| compound | space group | system | functional | remark | result | measured |
|---|---|---|---|---|---|---|
| Cs2LiScBr6 | Fm-3m, #225 | - | PET-OMAD, quasi-harmonic to first order (on a structure that the potential relaxed and DFT didn't) | - | mean linear thermal expansion at 300 K by a learned potential 42.3 10⁻⁶/K; mean Grüneisen parameter at 300 K by a learned potential 1.90; thermal expansion along a at 300 K by a learned potential 42.3 10⁻⁶/K; thermal expansion along b at 300 K by a learned potential 42.3 10⁻⁶/K; thermal expansion along c at 300 K by a learned potential 42.3 10⁻⁶/K | - |
| Mg2TiO3(TeO3) | P-3, #147 | compare: mixture | DFT (PBEsol) | - | volume in PBEsol 12.70 Å³ per atom; formation energy in PBEsol -2.387 eV per atom | - |
| Cd3AsI3 | Pm, #6 | - | r2SCAN+rVV10 | - | formation energy -0.50 eV per atom | - |
| CoOsTaO6 | P42nm | transition: Curie | r2SCAN linear response | - | Curie-Weiss temperature by linear response -633 K; magnon bandwidth by linear response 108 meV | - |
| Cs2SnI2Cl4 | I4/mmm, #139 | - | r2SCAN+rVV10 | - | volume 34.8 Å³ per atom | - |
| Rb3Sc2CrO6 | R-3m, #166 | - | r2SCAN meta-GGA | - | density 4.86 g/cm³; energy above competing phases 27 meV/atom; cohesive energy 5.19 eV/atom | - |
| Na2H(OH) | Pnma | - | DFT (PBE) | - | calculated least direct gap 3.92 eV | - |
| Cr5S7Cl | R3m, #160 | - | DFT (PBE) | - | calculated least direct gap 0.34 eV | - |
| ordered Cs0.5K0.5FeS2 | Cmc21, #36 | - | r2SCAN meta-GGA | - | largest atomic moment 3.27 μB; magnetisation 0.00 T; lead of parallel spins over the best other order -601 meV per magnetic atom | - |
| Tl2PbSb2O5 | Imm2, #44 | - | vdW-DF-cx | - | magnetic moment 0.00 μB per atom | - |
| CsGeSi4B | Ama2, #40 | - | r2SCAN meta-GGA | - | density 3.85 g/cm³; energy above competing phases 167 meV/atom; cohesive energy 4.14 eV/atom; states at Fermi level 0.08 per eV per atom | - |
| LiRh | P-6m2, #187 | - | r2SCAN+rVV10 | the magnetic order is undecided | largest atomic moment 0.36 μB; magnetisation 0.00 T; size of the spin polarisation at Fermi level 0.0 %; lead of parallel spins over the best other order -2.7 meV per magnetic atom | - |
| K3InP2 | Ibam, #72 | - | r2SCAN+rVV10 | - | formation energy -0.53 eV per atom | - |
| RbNiO2 | I-42d, #122 | - | r2SCAN meta-GGA | - | calculated least direct gap 1.24 eV | - |
| Li2ScNbSn2 | P-3m1, #164 | - | r2SCAN meta-GGA | - | formation energy -0.37 eV per atom | - |
| Li3AlP2 | I-42d, #122 | - | LAK | - | density 1.88 g/cm³; energy above competing phases 13 meV/atom | Li3AlP2 (orthorhombic CaF2 superstructure, Ibca): density 1.9 g/cm³ (pycnometry) |
| α-mercury sulfide | - | - | r2SCAN+rVV10 | - | formation energy -0.24 eV per atom | formation enthalpy -58.2 kJ/mol (298 K, red form) |
| Cs2LaReO6 | Fm-3m, #225 | - | r2SCAN+rVV10 | - | volume 16.3 Å³ per atom | - |
| Rb4NbSbCl12 | P4/mmm, #123 | - | r2SCAN+rVV10 | - | formation energy -1.84 eV per atom | - |
| Fe2AuF3 | I-4m2, #119 | - | r2SCAN+U | - | calculated band gap 1.93 eV | - |
| Ti2CdH2 | I4/mmm | - | rev-vdW-DF2 | - | magnetic moment 0.00 μB per atom | - |
| BaBe2N2 | I4/mcm, #140 | - | HSE06 hybrid DFT | - | calculated band gap 2.33 eV | - |
| Mg5Ni3Zn2 | Cmcm | - | r2SCAN meta-GGA | - | magnetic moment 0.00 μB per atom | - |
| EuTiN2 | Pmmn, #59 | - | r2SCAN meta-GGA | - | formation energy -1.66 eV per atom | - |